Computed values

We ran RPBE//rev-vdW-DF2 on the reaction AlH3(N(CH3)3)* → AlH3* + N(CH3)3* on Al/Ni-terminated NiAl(110) precovered with 0.6 iPr-amd per nm² (1.64 nm² cell, iPr-amd: N,N'-diisopropylacetamidinate) (remark: only an estimate, as no saddle converged; the clean surface's cell may differ in width; the clean surface's value is doubtful) and found that its energy of the transition state less that on the clean surface, both relative to the gas is 0.15 eV.